{"formula": "tetragonal Nb2VN3", "sg": "I4/mmm, tetragonal", "xc": "PBEsol", "mean atomic volume [A^3/atom]": 9.9}
{"formula": "Hf3Pd2Sn3", "sg": "P-62m", "xc": "HSE06", "mean atomic volume [A^3/atom]": 20.4}
{"formula": "rhombohedral TiZrSnS6", "sg": "R3, rhombohedral", "xc": "BEEF-vdW", "ΔHf [eV per atom]": -1.07}
{"formula": "orthorhombic WPdSi", "sg": "Pnma, orthorhombic", "xc": "PBEsol", "incompressibility [GPa]": 241}
{"formula": "AlB2-type WB2", "sg": "P6/mmm", "observed": "a = 3.02, c = 3.05 Å (AlB2 type); WB2 (hexagonal): density = 12.75 g/cm³", "xc": "PBEsol", "density [g/cm3]": 13.08, "average distance from each atom to its closest neighbor [Å]": 1.961, "cell parameter a [Å]": 3.013, "cell parameter along the c axis [Å]": 3.319, "avg. NN distance at the W site (12 neighbors) [Å]": 2.404}
{"formula": "ZrGa2-type TiAl2", "case": "+6.75% shear strain between [001] and [010]", "xc": "r²SCAN", "R(589 nm) [%]": 55.90, "real refractive index (589 nm)": 3.263, "k at 589 nm": 3.380, "real refractive index (193 nm)": 1.449, "k at 193 nm": 3.104}
{"formula": "triclinic Al4B2N2As3P", "sg": "P1, triclinic", "xc": "WC", "mean atomic volume [A^3/atom]": 14.9}
{"formula": "BiSbSe3", "sg": "C2/m", "xc": "PBEsol", "calculated bandgap [eV]": 0.00}
{"formula": "tetragonal CuMoFe2Pt4", "sg": "P4/mmm, tetragonal", "xc": "PBEsol+SOC", "N(E) within ~0.2 eV of EF [states/eV per atom]": 0.661, "max. atomic spin moment ms [μ_B]": 2.865, "maximum magnitude of the site-projected orbital moment [μ_B]": 0.069}
{"formula": "trigonal ordered Hf0.5Zr1.5PbAs", "sg": "P3m1, trigonal", "xc": "HSE06", "mean atomic volume [A^3/atom]": 22.5}
{"formula": "triclinic Fe10CoNi", "sg": "P-1, triclinic", "xc": "r²SCAN", "mean atomic volume [A^3/atom]": 11.6}
{"formula": "monoclinic AuPTe", "sg": "Cm, monoclinic", "case": "+2.4% uniaxial strain along [010]", "xc": "PBEsol", "mean atomic volume [A^3/atom]": 21.9}
{"formula": "Bi2GeO5", "sg": "Cmc21", "xc": "PBEsol", "effective mass of electrons [mₑ]": 0.46}
{"formula": "rhombohedral SrMg2Sb2O8", "sg": "R-3, rhombohedral", "xc": "AM05", "remark": "doubtful: it includes the strain energy of another functional's geometry", "ΔHf [eV per atom]": -1.85}
{"formula": "hexagonal MnNi7", "sg": "P-6m2, hexagonal", "xc": "PET-OMat-S (machine-learned potential)", "second-order elastic constant C44 [GPa]": 61.29, "polycrystalline Poisson's ratio ν (Hill average)": 0.306, "aggregate compressional wave velocity VP [km s⁻¹]": 5.704, "speed of sound (shear waves, polycrystal) [km s⁻¹]": 3.016, "Debye temperature ΘD from the average sound velocity [K]": 450.5}
{"formula": "triclinic Mg4CdHgSe6", "sg": "P1, triclinic", "xc": "evGW0@r²SCAN", "calculated bandgap [eV]": 3.00}
{"formula": "tetragonal BeMnSe2", "sg": "I-42d, tetragonal", "xc": "RS-DDH", "total magnetic moment per atom [μB per atom]": 0.00}
{"formula": "trigonal TiV3Si2C6", "sg": "P3m1, trigonal", "xc": "r²SCAN+rVV10", "calculated bandgap [eV]": 0.00}
{"formula": "Cd2AlBiO6", "sg": "R3", "xc": "QSGW", "calculated bandgap [eV]": 2.80}
{"formula": "MnCo3Te2Se2", "sg": "Cmm2", "xc": "PBEsol", "N(E) within ~0.2 eV of EF [states/eV per atom]": 0.740, "spin polarization near EF [%]": 13.35, "GH [GPa]": 19.35, "aggregate Young's modulus Y (VRH) [GPa]": 52.46, "max. atomic spin moment ms [μ_B]": 1.847, "polycrystalline Poisson's ratio ν (Hill average)": 0.356}
{"formula": "cubic Sr2FeZnO6", "sg": "Fm-3m, cubic", "xc": "HSE06", "max. atomic spin moment ms [μ_B]": 2.736}
{"formula": "rhombohedral Ag6Cu", "sg": "R-3, rhombohedral", "xc": "EAM (force field)", "lowest zone-centre optic mode frequency (negative when imaginary) [cm⁻¹]": 91.63}
{"formula": "FeRuO4", "sg": "I41md", "case": "on the lattice of FeSbO4", "xc": "PBEsol", "remark": "doubtful", "average distance from each atom to its closest neighbor [Å]": 1.936, "avg. NN distance at the Ru site (6 neighbors) [Å]": 1.979}
{"formula": "tetragonal Ba2HFBr2", "sg": "P-4m2, tetragonal", "xc": "PET-MAD-S 1.6 (machine-learned potential)", "mean atomic volume [A^3/atom]": 25.4}